Computed values

single-layer α-In2Se3-structured In2Se2Te with atomic planes Se/In/Se/In/Te from the bottom up, coherent reversal path at constant lattice, polar (tetrahedral site at bottom) form / PBEsol (remark: not checked against measurements; rough, as the gap is nearly or fully closed; the gap closes away from the polar form, so it's sensitive to the k-mesh) / switching barrier (from the polar form) 71.83 meV per 5-atom cell / switching barrier (back from the reversed form) 68.69 meV per 5-atom cell
1L-Al2Te3 (α-In2Se3 type), homogeneous polarization reversal with the lattice held fixed / r2SCAN (remark: not checked against measurements) / switching barrier 162.19 meV per 5-atom cell